SrAuSi [#194] by MS1 (remark: doubtful) → electronic density of states near the Fermi level (within about 0.4 eV) 0.530 states/eV per atom
Mg6In2Ga [P-62m], Zn substituting for In, 1 in 6 by N12 (remark: doubtful) → electronic density of states near the Fermi level (within about 0.4 eV) 0.313 states/eV per atom
Y₂IrRh [#225], palladium substituting for iridium (Pd_Ir), site fraction 1/8 by vdW-DF2 → ΔE_sub 0.19 eV
Ta₃Nb₂TiC₆ [#2], silicon substituting for carbon (Si_C) (next to 2 Nb, 3 Ta and 1 Ti), site fraction 1/12 by r2SCAN+SOC → electronic density of states near the Fermi level (within about 0.4 eV) 0.324 states/eV per atom
ordered MgPbTe₀.₅S₀.₅Se [#2] by SevenNet-l3i5 (machine-learned potential) → mean atomic volume 26.2 Å^3/atom
ordered Sc₀.₅In₀.₂₅Al₀.₂₅N(110) slab [#99], 4.5 Å thin film by HSE06 → IP 4.41 eV
FeAs, slab model of the (001) surface, approx. thickness 9 Å, Sb instead of the outermost As by PBEsol → magnetic moment 0.71 Bohr magnetons per atom
Sc₃PtGa₅ [#189] by r²SCAN → formation energy -0.88 eV atom⁻¹
GaMgBi₂ [#123] by AM05 (remark: doubtful: it includes the strain energy of another functional's geometry) → ΔE_mix vs. Pm3̄m GaBi₃ and Pm3̄m GaMg₃ -57.46 meV per atom
Ag2CuSbTe4 [I-42m] by HSE06 → calculated E_gap 0.00 eV
MgCd2Zn2S5 [Imm2] by HSE06 → mean atomic volume 22.6 Å^3/atom
Sc₅Co₄Sn(110) slab [#123], 6.5 Å thin film by HSE06 → electronic density of states near the Fermi level (within about 0.2 eV) 0.386 states/eV per atom